DFT results

C14H8CdN4O4 (space group P2_1/c) by r2SCAN+rVV10 -> average Bader volume per Cd atom 15.1 Å3, average Bader volume per C atom 9.2 Å3, average Bader volume per O atom 16.2 Å3, average Bader volume per N atom 13.0 Å3, average Bader volume per H atom 5.5 Å3